Simulation summary

With DFT-HSE06, we obtain for Zn on In's site next to a vacancy of In in bixbyite In2O3 (space group Ia-3) (charge -1, spin 1/2, on the In site with 6 O at a mean 2.18 Å and the In site with 6 O at a mean 2.19 Å, about C1 symmetry, nucleus: In with 6 O at 2.11 to 2.47 Å, 2.47 Å from the atom with the most spin) a ¹¹⁵In nuclear quadrupole coupling constant of 293 MHz, a η of 0.30, an integrated spin magnetization in the atom's Voronoi volume of -0.002 electrons, a s-orbital spin population in the atom's PAW sphere of -0.001 electrons and an integrated p spin density inside the atomic PAW sphere of -0.001 electrons.
With DFT-HSE06, we obtain for N on O's site next to N on O's site in InGaZnO4 (space group P2/m) (Ga and Zn ordered in rows, charge +3, spin 1/2, on the O site with 2 Ga and 2 Zn at a mean 1.99 Å and the O site with 1 Ga and 3 In at a mean 2.15 Å, about Cs symmetry, nucleus: In with 5 O at 2.09 to 2.19 Å, 2.96 Å from the atom with the most spin, mean of 2 alike) a ¹¹⁵In nuclear quadrupole coupling constant of 255 MHz, a η of 0.67, an integrated spin magnetization in the atom's Voronoi volume of 0.005 electrons, an integrated p spin density inside the atomic PAW sphere of 0.001 electrons and an integrated d spin density inside the atomic PAW sphere of 0.001 electrons.